Computed values

PBE0-D3(BJ) run on the gas-phase reaction LaCp3(OH2) → LaCp3 + H2O (remark: not checked against measurements) finished: bond dissociation enthalpy at 298 K = 51.3 kJ mol⁻¹, ΔS of reaction at T = 298 K and p = 1 bar = 115 J/(mol K)
ωB97M-V//PBE0-D3(BJ) run on the gas-phase reaction Hf(NMe2)2(OH)2 → Hf(NMe2)(OH)2 + NMe2 (remark: not checked against measurements) finished: bond dissociation enthalpy at 298 K = 376.2 kJ mol⁻¹, reaction free energy at 298 K and 1 bar = 325 kJ mol⁻¹, reaction free energy at 500 K and 1 bar = 290 kJ mol⁻¹, reaction free energy at 700 K and 1 bar = 256 kJ mol⁻¹